First-principles data

dititanium carbide (1 1 1) surface (Fd3̄m)
functional: DFT-r2SCAN
surface energy: 2.47 J/m2

kesterite copper magnesium tin selenide (1 0 1) surface
functional: DFT-r2SCAN
surface energy: 0.44 J/m2